| compound | symmetry | case | method | remark | Pt 4f core-level shift with respect to Pt_Ga in the +1 charge state [eV] |
|---|---|---|---|---|---|
| beta-Ga2O3 | C2/m | Pt on Ga's site, charge -1, on the Ga site with 6 O at 1.94 to 2.07 Å, atom: Pt with 5 O at 2.02 to 2.61 Å, part of the defect | PBEsol ΔSCF on r²SCAN geometries | such values missed their lab check, which had only other elements | -3.87 |